DFT results

LAK on r²SCAN geometries gives an In atom (bonded to 5 O; 2.75 Å from the defect) at an O vacancy holding two H (charge 0; as two H on metals; the missing O was bonded to 2 In and 2 Zn; nearest metals In at 1.9 Å, In at 2.2 Å, Zn at 2.3 Å, Zn at 2.3 Å and Ga at 3.4 Å) in amorphous InGaZnO4 of low density (5.24 g/cm³) (remark: such values missed their lab check, which had only other elements; a learned potential made the glass) a ¹¹⁵In NQCC (C_Q) of 257 MHz.
r²SCAN+rVV10 gives the etch step (*O)2SnF2 + HF(g) + H2O(g) → (*O)SnF3···*OH + H2O(g) (HF adding across the Sn-O back bond, with H2O as the proton's relay; once the site has reacted with 1 HF; Sn in place of the reacting Si atom; the site also has a dative bond to *OH) on α-cristobalite SiO2(101) with 4.9 single silanols per nm² (1.63 nm² cell) (remark: the saddle covers only a later part of the step) a Δμ_z per cell (TS − initial surface, z pointing out of the surface) of 0.02 e Å.